DFT results

Q: What does r²SCAN0+SOC give for a Ga_{In} center in Mg2AgInTe4 (No. 121) (1 in 4)?
A: The calculated width of the largest electronic gap close to EF is 2.684 eV and the calculated E_LUMO − E_HOMO is 2.684 eV.

Q: What does vdW-DF2 give for the (001) facet of InGa2AlO6 (No. 15) (10.4 Å film)?
A: The ionization potential is 7.0 eV.

Q: What does BEEF-vdW give for a neutral Y vacancy in YHfPt6 (P4/mmm) (32-atom cell)?
A: The average DOS within approximately ±0.4 eV of the Fermi level is 0.649 states/eV per atom.

Q: What does GGA-PBEsol give for CsClF6 (No. 148) (remark: doubtful)?
A: The CBM effective mass is 2.92 m₀.

Task: estimate the HSE06 hybrid DFT result for Ti4PdS8 (No. 119).
Answer: calculated energy gap 0.2 eV

Task: estimate the HSE06 hybrid DFT result for a Ra_{Fr} center in FrScSe2 (No. 194) (1 in 8) (remark: doubtful: it includes the strain energy of another functional's geometry).
Answer: substitutional energy 0.0 eV

Q: What does HISS give for the (001) facet of Sr2Ag (No. 62) (11.1 Å film)?
A: The calculated energy gap is 0.0 eV.

Q: What does r2SCAN meta-GGA give for Co substituting for Pd (next to 6 Au, 2 Cr and 4 Pd) in CrPd3Au2 (P2/m) (1 in 12)?
A: The substitutional energy is 0.6 eV.

Q: What does PET-OMAD-S (machine-learned potential) give for the (010) facet of Au2CuSn3 (No. 63) (11.2 Å film)?
A: The surface energy is 0.7 J/m^2.

Task: estimate the r²SCAN+SOC result for a Hf_{Ti} center in Ti2Ni3Si4 (No. 14) (1 in 8) (remark: doubtful: it includes the strain energy of another functional's geometry).
Answer: substitutional energy -0.2 eV

Q: What does r2SCAN meta-GGA give for a Vac_{Sb} (q = 0) center in Ti6PdSb2 (No. 157) (27-atom cell)?
A: The average outward relaxation of the first-neighbor shell around the defect is -0.038 Å and the largest displacement magnitude among host-lattice atoms is 0.126 Å.

Task: estimate the r2SCAN meta-GGA result for Mg2RuIn (No. 63).
Answer: a 4.605 Å, length of lattice vector b 8.011 Å, lattice parameter c 8.370 Å, crystal density 5.690 g/cm3, mean distance to the closest neighbouring atom 2.697 Å and average distance from In to its 3 nearest neighbors 2.664 Å